Within DFT-HSE06, the (100) surface of Cs2VF4 (space group I4/mmm) (10.6 Å film) (remark: not the ground state) is found to have an electron affinity of 0.8 eV.
Within DFT-PBEsol, BaAcO2I (space group I4mm) is found to have a shear modulus (Hill average) of 18.88 GPa, a Young's modulus (Hill average) of 48.07 GPa, an elastic constant C11 of 87.24 GPa, an elastic constant C12 of 28.83 GPa, an elastic constant C13 of 18.74 GPa and an elastic constant C33 of 38.97 GPa.
Within HISS, neutral N at an interstitial site (N_i) in YRh5SnP2 (space group P4/mmm) (36 atoms per supercell) is found to have a density of states within about 0.4 eV of the Fermi level of 0.238 states/eV per atom.
Within r2SCAN+D3(BJ), CdSnS2 (space group P4/mmm) is found to have a lattice constant a of 3.957 Å and a lattice constant c of 5.580 Å.